Simulation summary

WRuCoNi in Pmmm, +3% biaxial strain in the (001) plane | PBEsol+DMFT | largest long-lived d-shell local moment in the paramagnetic state: 0.432 μB | largest unscreened (instantaneous) d-shell local moment: 1.522 μB | quasi-particle mass in units of the bare band mass: 1.557
cubic Cl$_6$Cs$_2$NaRh in Fm$\bar{3}$m, No. 225 | PBEsol+DMFT | largest long-lived d-shell local moment in the paramagnetic state: 0.020 μB | largest unscreened (instantaneous) d-shell local moment: 1.077 μB
trigonal CaI$_6$MgV in P312, No. 149, +2% (0001) biaxial strain, out-of-plane dimension fixed | PBEsol+DMFT | largest long-lived d-shell local moment in the paramagnetic state: 3.018 μB | largest unscreened (instantaneous) d-shell local moment: 3.099 μB
WFe2Ni in P4/mmm, at 5 GPa | PBEsol+DMFT | largest long-lived d-shell local moment in the paramagnetic state: 0.594 μB | largest unscreened (instantaneous) d-shell local moment: 1.855 μB | quasi-particle mass in units of the bare band mass: 1.800
tetragonal CoFeS$_2$ in P$\bar{4}$m2, No. 115, in the MnCoS$_2$ lattice | PBEsol+DMFT | largest long-lived d-shell local moment in the paramagnetic state: 0.389 μB | largest unscreened (instantaneous) d-shell local moment: 1.966 μB | quasi-particle mass in units of the bare band mass: 1.411
tetragonal CoLuSi in P4/nmm, No. 129 | PBEsol+DMFT | largest long-lived d-shell local moment in the paramagnetic state: 0.160 μB | largest unscreened (instantaneous) d-shell local moment: 1.387 μB | quasi-particle mass in units of the bare band mass: 1.148
rhombohedral NbP$_2$Sc in R3m, No. 160 | PBEsol+DMFT | largest long-lived d-shell local moment in the paramagnetic state: 0.000 μB | largest unscreened (instantaneous) d-shell local moment: 1.720 μB | quasi-particle mass in units of the bare band mass: 1.036
monoclinic BeMn$_3$Te$_4$ in Cm, No. 8 | PBEsol+DMFT | largest long-lived d-shell local moment in the paramagnetic state: 4.743 μB | largest unscreened (instantaneous) d-shell local moment: 4.769 μB